formula	symmetry	method	result
Ca2BiNiO6	P21/m	r2SCAN+U	number of 2p electrons per oxygen atom in filled states 5.1; oxygen 2p band centre (filled states only, Fermi level at zero) -2.30 eV
Ni₇SnAs₂	I4/mmm	r²SCAN	resistivity × MFP, worst axis 27.5 ×10⁻¹⁶ Ω m²
AgHgRhCl₆	P3̄1c	r²SCAN	avg. Bader charge (Ag) 0.69 e; avg. Bader charge (Hg) 0.94 e; avg. Bader charge (Rh) 1.03 e; avg. Bader charge (Cl) -0.44 e
Ba6RhP2	C2/m	r2SCAN+rVV10	number of 5p electrons per barium atom in filled states 6.0; barium 5p band centre (filled states only, Fermi level at zero) -14.05 eV; number of 4d electrons per rhodium atom in filled states 9.1; rhodium 4d band centre (filled states only, Fermi level at zero) -1.77 eV; number of 3p electrons per phosphorus atom in filled states 5.0; phosphorus 3p band centre (filled states only, Fermi level at zero) -1.82 eV
C10H10N2O2	P21/c	r2SCAN+rVV10	conduction-band effective mass along b 4.7 m_e; m_e* along c 6.2 m_e
MnF4	P21/c	HSE06	calculated minimum direct energy gap 4.50 eV
BiSc₈S₄	I4/m	r²SCAN	average atomic basin volume of bismuth from Bader analysis 43.6 Å^3; average atomic basin volume of scandium from Bader analysis 15.7 Å^3; average atomic basin volume of sulfur from Bader analysis 25.5 Å^3
Ca₂Pt₂Zn₃Ga	Cm	r²SCAN	avg. Bader charge (Ca) 1.40 e; avg. Bader charge (Pt) -1.49 e; avg. Bader charge (Zn) 0.03 e; avg. Bader charge (Ga) 0.09 e